DFT results

At the PBEsol level, randomly distributed Sc vacancies in scandium trialuminide in Pm-3m, No. 221 (2.9 per 100 lattice sites, or 12% of the Sc sites) shows a typical distance from Sc to the nearest Sc of 4.03 Å, a typical distance from Sc to the nearest Al of 2.85 Å and a typical distance from Al to the nearest Al of 2.86 Å.